Calculated properties

1. (010)-oriented SnGeTe$_2$ surface (Cm, no. 8), 4.3 Å thick: DFT-PBEsol E$_{surf}$ 0.27 J/m²